First-principles data

Task: estimate the r2SCAN+rVV10 result for a Nb(110)/Nb2O5(100) stack (remark: this method failed its lab check).
Answer: work of separation (WoS) 3.45 J/m2, adhesion energy Wad (capped at twice the metal's surface energy) 3.45 J/m2 and θc 67 degrees

Q: What does r2SCAN+rVV10 give for Cr(110) on Nb2O5(111) (B-type pentoxide structure) (remark: this method failed a lab check: a work of adhesion's change between two substrates)?
A: The work of separation (WoS) is 2.05 J/m2, the adhesion energy Wad (capped at twice the metal's surface energy) is 2.05 J/m2 and the θc is 110 degrees.

Task: estimate the r2SCAN+rVV10 result for P21/m HfS3(001) on Ia-3 Mg3P2(110).
Answer: work of interfacial separation 0.62 J/m2, minimum distance across the interface d_min 2.17 angstrom and interface dipole Δ 0.79 eV

Q: What does r2SCAN+rVV10 give for P63/mmc Er(0001) on R-3c PrAlO3(0001) (remark: this method failed a lab check: work of separation)?
A: The work of interfacial separation is 1.90 J/m2.

Task: estimate the r2SCAN+rVV10 result for Pm-3m PrCd(100) on P-4m2 AlInAs2(001) [zincblende (100)] (remark: this method failed a lab check: work of separation).
Answer: work of interfacial separation 2.22 J/m2

Task: estimate the r2SCAN+rVV10 result for P4/mmm MnPd(001) on F-43m ZnSe(100) (remark: this method failed a lab check: work of separation).
Answer: work of interfacial separation 1.63 J/m2

Task: estimate the r2SCAN+rVV10 result for cubic InP(110) on top of tetragonal AlGaAs2(100) [zincblende (110)].
Answer: work of separation (WoS) 1.93 J/m2, closest atomic contact across the interface 2.35 angstrom and interface dipole Δ -0.07 eV

Task: estimate the r2SCAN+rVV10 result for orthorhombic Sb2S3(100) on top of tetragonal BaTe3(001).
Answer: work of interfacial separation 0.22 J/m2, minimum distance across the interface d_min 3.15 angstrom and interface dipole Δ -0.14 eV

Q: What does r2SCAN+rVV10 give for bcc Na(111) on top of fluorite-type NiSi2(111)?
A: The work of interfacial separation is 1.36 J/m2, the minimum distance across the interface d_min is 2.88 angstrom and the contact potential difference is -2.01 eV.

Q: What does r2SCAN+rVV10 give for Rh(111) on SrO-ended SrTiO3(001) (cubic perovskite structure) (remark: this method failed a lab check: a work of adhesion's change between two substrates)?
A: The work of separation (WoS) is 1.03 J/m2, the adhesion energy Wad (capped at twice the metal's surface energy) is 1.03 J/m2 and the θc is 128 degrees.

Q: What does r2SCAN+rVV10 give for orthorhombic CaTi2O4(001) on top of rhombohedral KNdTe2(10-14) (remark: this method failed a lab check: work of separation)?
A: The work of interfacial separation is 1.22 J/m2.

Q: What does r2SCAN+rVV10 give for cubic PdCu3(110) on top of cubic CdF2(110) (remark: this method failed a lab check: work of separation)?
A: The work of interfacial separation is 1.54 J/m2.

Task: estimate the r2SCAN+rVV10 result for rhombohedral LiCoO2(10-14) on top of tetragonal Ba2ZrO4(110).
Answer: work of interfacial separation 0.89 J/m2, minimum distance across the interface d_min 1.90 angstrom and interface dipole Δ 0.48 eV

Q: What does r2SCAN+rVV10 give for a Pd(111)/rutile-type SiO2(100) stack (remark: this method failed a lab check: a work of adhesion's change between two substrates)?
A: The work of separation (WoS) is 0.48 J/m2, the adhesion energy Wad (capped at twice the metal's surface energy) is 0.48 J/m2 and the θc is 138 degrees.

Task: estimate the r2SCAN+rVV10 result for triclinic HfZrO4(101) [baddeleyite (-101)] on top of monoclinic HgCdO2(11-1).
Answer: work of interfacial separation 1.42 J/m2, minimum distance across the interface d_min 2.10 angstrom and interface dipole Δ 0.92 eV

Task: estimate the r2SCAN+rVV10 result for tetragonal AlInP2(112) [zincblende (110)] on top of tetragonal CuInSe2(110), fit 2.
Answer: work of separation (WoS) 1.49 J/m2, closest atomic contact across the interface 2.23 angstrom and interface dipole Δ -0.02 eV